Crystal, System, Theory, Remark, E/atom above the bulk metal [eV], Binding energy per atom relative to free atoms (positive = bound) [eV]
"a 6-atom Ta cluster on Si(111), with one CH3 on each top Si atom", "lowest form found, unreacted with the surface", DFT-PBEsol, the same calculation in r2SCAN+rVV10 missed its lab check, 3.27, 5.67